Crystal, System, Method, Remark, (+1/0) charge transition level above the VBM of amorphous HfO2 [eV], E_CBM(a-HfO2) − ε(+1/0) [eV], (+1/0) charge transition level above the VBM of amorphous SiO2 [eV], E_CBM(a-SiO2) − ε(+1/0) [eV]
Sc_Hf defect near the interface between amorphous HfO2 and the amorphous SiO2 beneath it, "0.0 Å into the amorphous HfO2 from interface 2, at a site bonded to 7 O", HSE06, one site in one model; a metastable level; the glass itself may hold the carrier; involves a charge at which the stack's own anions bond to each other; this method missed its lab check, 0.86, 4.70, 1.32, 6.15